Simulation summary

Task: estimate the r2SCAN+rVV10 with HSE06 band edges result for the S self-interstitial in dilanthanum trisulfide (Pnma) (growth conditions most conducive to defect formation).
Answer: formation energy (charge +2, Fermi level at VBM) 0.56 eV, formation energy (charge 0, Fermi level at VBM) 1.81 eV and formation energy (charge -2, Fermi level at VBM) 4.96 eV